Computed values

a-SiO2, one triplet O2 molecule | r²SCAN on r²SCAN+rVV10 geometries (remark: not checked against measurements; a learned potential made the glass; the search can miss sites where the gas takes an electron or reacts) | median over 5 cells of the minimum solution energy (relative to the free gas, negative if bound) -0.10 eV
hydrogenated amorphous silicon (a-Si:H) containing 10% hydrogen (H12Si108 supercell), one triplet O2 molecule | r²SCAN+rVV10 (remark: not checked against measurements; a learned potential made the glass; the search can miss sites where the gas takes an electron or reacts; for the intact gas, which may also react with the glass; in some cells the gas is partly an ion, which semilocal DFT favours, or some of the gas's spin passes to the glass, or another electronic state may be lower) | median over 5 cells of the minimum solution energy (relative to the free gas, negative if bound) -0.15 eV | dissolution energy at the most favorable site including zero-point energy (referenced to the free gas, negative for binding, median across 5 cells) -0.14 eV
Si36N22C28H54 model of a-SiCN:H at 39 at% H, one CH4 molecule | r²SCAN on r²SCAN+rVV10 geometries (remark: not checked against measurements; the glass is a bond-switching model) | median over 5 cells of the minimum solution energy (relative to the free gas, negative if bound) -0.05 eV
Si36O75H6 model of amorphous SiO2 with a 1:6 OH-to-Si ratio, one Kr atom | rev-vdW-DF2 on r²SCAN+rVV10 geometries (remark: not checked against measurements; the glass is a bond-switching model) | median over 5 cells of the minimum solution energy (relative to the free gas, negative if bound) -0.27 eV
a-Si4O5N2, one CO2 molecule | PBE0-D3(BJ) on r²SCAN+rVV10 geometries (remark: not checked against measurements; a learned potential made the glass; for the intact gas, which may also react with the glass) | median over 5 cells of the minimum solution energy (relative to the free gas, negative if bound) -0.34 eV
OSG network (SiCOH) of composition Si30C10O55H30 with a third as many CH3 groups as silicon atoms, one Ne atom | r²SCAN+rVV10 (remark: not checked against measurements; the glass is a bond-switching model) | median over 5 cells of the minimum solution energy (relative to the free gas, negative if bound) -0.14 eV | dissolution energy at the most favorable site including zero-point energy (referenced to the free gas, negative for binding, median across 5 cells) -0.13 eV
Si40C44H60 model of a-SiC:H at 42 at% H, one He atom | PBE0-D3(BJ) on r²SCAN+rVV10 geometries (remark: not checked against measurements; the glass is a bond-switching model) | median over 5 cells of the minimum solution energy (relative to the free gas, negative if bound) -0.02 eV
hydrogenated amorphous silicon nitride (SiN:H) with 20% H (modelled as Si44N62H26), one Ar atom | PBE0-D3(BJ) on r²SCAN+rVV10 geometries (remark: not checked against measurements; the glass is a bond-switching model) | median over 5 cells of the minimum solution energy (relative to the free gas, negative if bound) 0.22 eV
carbon-doped oxide (SiCOH) with one CH3 per Si (amorphous Si22C22O33H66 model), one CH4 molecule | r²SCAN+rVV10 (remark: not checked against measurements; the glass is a bond-switching model) | median over 5 cells of the minimum solution energy (relative to the free gas, negative if bound) -0.24 eV | dissolution energy at the most favorable site including zero-point energy (referenced to the free gas, negative for binding, median across 5 cells) -0.20 eV
p-OSG (SiCOH) with 2 CH3 per 3 Si (cell composition Si27C18O45H54), one HCl molecule | rev-vdW-DF2 on r²SCAN+rVV10 geometries (remark: not checked against measurements; the glass is a bond-switching model) | median over 5 cells of the minimum solution energy (relative to the free gas, negative if bound) -0.44 eV
Si46N32C26H28 model of a-SiCN:H at 21 at% H, one H2 molecule | PBE0-D3(BJ) on r²SCAN+rVV10 geometries (remark: not checked against measurements; the glass is a bond-switching model; for the intact gas, which may also react with the glass) | median over 5 cells of the minimum solution energy (relative to the free gas, negative if bound) -0.17 eV
a-HfO2, one Ne atom | rev-vdW-DF2 on r²SCAN+rVV10 geometries (remark: not checked against measurements; a learned potential made the glass; in some cells a structure isn't fully relaxed) | median over 5 cells of the minimum solution energy (relative to the free gas, negative if bound) 0.55 eV
borophosphosilicate glass with a 3:2:14 molar ratio of boron to phosphorus to silicon (model composition Si28B6P4O75), one HF molecule | PBE0-D3(BJ) on r²SCAN+rVV10 geometries (remark: not checked against measurements; the glass is a bond-switching model; for the intact gas, which may also react with the glass) | median over 5 cells of the minimum solution energy (relative to the free gas, negative if bound) -0.60 eV
amorphous Al2O3, one He atom | r²SCAN on r²SCAN+rVV10 geometries (remark: not checked against measurements; a learned potential made the glass) | median over 5 cells of the minimum solution energy (relative to the free gas, negative if bound) 0.17 eV
a-GeS2, one He atom | PBE0-D3(BJ) on r²SCAN+rVV10 geometries (remark: not checked against measurements; a learned potential made the glass) | median over 5 cells of the minimum solution energy (relative to the free gas, negative if bound) -0.04 eV